DFT results

At the DFT (PBEsol) level, NiCuAl2 in P4/mmm (+3.6% biaxial strain in the (001) plane) shows a volume of 12.5 Å³ per atom.
According to DFT-LDA, SiGe in P-6m2 ((10-10) biaxial strain, ε = +2.4%) has a volume of 21.4 Å³ per atom.